{"formula": "hydroxylated wurtzite ZnO(10-10), with 3.0 terminal OH, 3.0 bridging OH and 3.0 H2O per nm²", "case": "etch step *Zn + *OH + HF(g) + H2O(g) → *Zn-F + H2O(g) + H2O(g) (HF turning OH into H2O, with H2O as the proton's relay), 1.34 nm² cell", "xc": "r²SCAN+rVV10", "Zn-F distance at the transition state (a bond that the reaction forms) [Å]": 2.62, "O-H distance at the TS (shorter of the two bonds formed) [Å]": 1.21, "O-H bond length at the saddle point, longer of two new bonds [Å]": 1.34, "scissile F–H bond length in the transition structure [Å]": 1.04, "scissile O–H bond length in the transition structure [Å]": 1.19, "scissile O–Zn bond length in the transition structure [Å]": 2.01}